Simulation summary

formula; symmetry; case; theory; remark; Q at fixed vacancy concentration [eV]
W2C; P-31m, No. 162; Ca diffusing by the vacancy mechanism, substitutional on the W site, paired with V_W; PBEsol on r²SCAN geometries; the same calculation in r2SCAN missed its lab check; 3.13
TiSi; Pnma; Ga migration by the vacancy mechanism, on Si's site, paired with a vacancy of Si, axes b < c < a; RPBE on r²SCAN geometries; the same calculation in r2SCAN missed its lab check; 2.74
RhAl; Pm-3m, No. 221; Ru diffusing by the vacancy mechanism, from substitutional Ru on the Al sublattice plus an Al vacancy, the most stable pair having Ru on an Rh site; optB86b-vdW on r²SCAN geometries; "the same calculation in r2SCAN missed its lab check; an upper bound"; 1.92
IrAl; Pm-3m, No. 221; Sb diffusing by the vacancy mechanism, substitutional on the Ir site, paired with V_Ir; RPBE on r²SCAN geometries; "the same calculation in r2SCAN missed its lab check; may not be converged with the cell's size; an upper bound"; 3.44
ZrB2; P6/mmm, No. 191; Au diffusing by the vacancy mechanism, substitutional on the Zr site, paired with V_Zr; PBEsol on r²SCAN geometries; "the same calculation in r2SCAN missed its lab check; may not be converged with the cell's size"; 4.33
RuTi; Pm-3m, No. 221; Re diffusing by the vacancy mechanism, substitutional on the Ru site, paired with V_Ru; optB86b-vdW on r²SCAN geometries; the same calculation in r2SCAN missed its lab check; 4.39
RuSi; Pm-3m, No. 221; Cr diffusing by the vacancy mechanism, substitutional on the Si site, paired with V_Si; optB86b-vdW on r²SCAN geometries; the same calculation in r2SCAN missed its lab check; 3.59
PtAl2; Fm-3m, No. 225; Sc diffusing by the vacancy mechanism, substitutional on the Al site, paired with V_Al; PBEsol on r²SCAN geometries; the same calculation in r2SCAN missed its lab check; 0.75
IrSi; Pnma, No. 62; Al diffusing by the vacancy mechanism, Si sublattice, paired with V_Si, lattice parameters b < a < c; RPBE on r²SCAN geometries; the same calculation in r2SCAN missed its lab check; 0.95
Ta2AlC; P63/mmc, No. 194; Rh diffusing by the vacancy mechanism, substitutional on the Al site, paired with V_Al; r2SCAN meta-GGA; this method missed its lab check; 0.96
WSi2; I4/mmm, No. 139; Rh diffusing by the vacancy mechanism, substitutional on the W site, paired with V_W; optB86b-vdW on r²SCAN geometries; "the same calculation in r2SCAN missed its lab check; may not be converged with the cell's size; an upper bound"; 6.12
NbAl3; I4/mmm, No. 139; Au diffusing by the vacancy mechanism, substitutional on the Al site, paired with V_Al; RPBE on r²SCAN geometries; the same calculation in r2SCAN missed its lab check; 1.62
TiC; Fm-3m, No. 225; In diffusing by the vacancy mechanism, substitutional on the C site, paired with V_C; r2SCAN meta-GGA; this method missed its lab check; 3.01
TiN; Fm-3m, No. 225; Sc diffusing by the vacancy mechanism, substitutional on the Ti site, paired with V_Ti; optB86b-vdW on r²SCAN geometries; the same calculation in r2SCAN missed its lab check; 3.86
Mo3Al; Pm-3n, No. 223; Sb diffusing by the vacancy mechanism, from substitutional Sb on the Mo sublattice plus an Mo vacancy, the most stable pair having Sb on an Al site; PBEsol on r²SCAN geometries; "the same calculation in r2SCAN missed its lab check; an upper bound"; 2.04
MoP; P-6m2, No. 187; vanadium diffusing by the vacancy mechanism, substitutional on the Mo site, paired with V_Mo; optB86b-vdW on r²SCAN geometries; the same calculation in r2SCAN missed its lab check; 3.95
NbB2; P6/mmm, No. 191; Ta diffusing by the vacancy mechanism, substitutional on the Nb site, paired with V_Nb; r2SCAN meta-GGA; "this method missed its lab check; the ideal crystal is unstable in this method"; 6.17
VN; P-6m2, No. 187; Ga diffusing by the vacancy mechanism, substitutional on the N site, paired with V_N; PBEsol on r²SCAN geometries; "the same calculation in r2SCAN missed its lab check; a structure wasn't relaxed in its final electronic state; an upper bound"; 2.72
Ru2Al3; I4/mmm; Ni migration by the vacancy mechanism, on Al's site, paired with a vacancy of Al; RPBE on r²SCAN geometries; "the same calculation in r2SCAN missed its lab check; an upper bound"; 0.73
Ni2Al3; P-3m1; Ge migration by the vacancy mechanism, on Al's site, paired with a vacancy of Al; r2SCAN meta-GGA; "this method missed its lab check; an upper bound"; 0.70
Ti2AlN; P63/mmc, No. 194; Sc diffusing by the vacancy mechanism, substitutional on the Al site, paired with V_Al; RPBE on r²SCAN geometries; "the same calculation in r2SCAN missed its lab check; an upper bound"; 0.74
Pd2Si; P-62m, No. 189; Sc diffusing by the vacancy mechanism, substitutional on the Pd site, paired with V_Pd; optB86b-vdW on r²SCAN geometries; the same calculation in r2SCAN missed its lab check; 1.13
RuAl; Pm-3m; La migration by the vacancy mechanism, on Al's site, paired with a vacancy of Al; PBEsol on r²SCAN geometries; "the same calculation in r2SCAN missed its lab check; a structure wasn't relaxed in its final electronic state; an upper bound; the vacancy wasn't relaxed in its final electronic state"; 2.84
ZrC; Fm-3m, No. 225; Sc diffusing by the vacancy mechanism, substitutional on the Zr site, paired with V_Zr; PBEsol on r²SCAN geometries; "the same calculation in r2SCAN missed its lab check; a lower path may be missing"; 4.65
RhSi; Pnma, No. 62; Al diffusing by the vacancy mechanism, Si sublattice, paired with V_Si, lattice parameters b < a < c; PBEsol on r²SCAN geometries; the same calculation in r2SCAN missed its lab check; 0.87
CoSi2; Fm-3m; Sb migration by the vacancy mechanism, on Si's site, paired with a vacancy of Si; r2SCAN meta-GGA; "this method missed its lab check; an upper bound"; 1.48
Ni2Si; Pnma, No. 62; Be diffusing by the vacancy mechanism, Ni sublattice, paired with V_Ni, lattice parameters b < a < c; r2SCAN meta-GGA; this method missed its lab check; 1.09
Ti3SiC2; P63/mmc, No. 194; In diffusing by the vacancy mechanism, substitutional on the Si site, paired with V_Si; RPBE on r²SCAN geometries; the same calculation in r2SCAN missed its lab check; 0.90
TaN; P-6m2, No. 187; Sc diffusing by the vacancy mechanism, substitutional on the Ta site, paired with V_Ta; RPBE on r²SCAN geometries; the same calculation in r2SCAN missed its lab check; 3.15
TiB2; P6/mmm, No. 191; Pt diffusing by the vacancy mechanism, substitutional on the Ti site, paired with V_Ti; PBEsol on r²SCAN geometries; "the same calculation in r2SCAN missed its lab check; may not be converged with the cell's size"; 4.76
IrO2; P42/mnm; Li migration by the vacancy mechanism, on Ir's site, paired with a vacancy of Ir; PBEsol on r²SCAN geometries; "the same calculation in r2SCAN missed its lab check; a structure wasn't relaxed in its final electronic state"; 4.33
Ta2N; P-31m; V migration by the vacancy mechanism, on Ta's site, paired with a vacancy of Ta; r2SCAN meta-GGA; this method missed its lab check; 3.39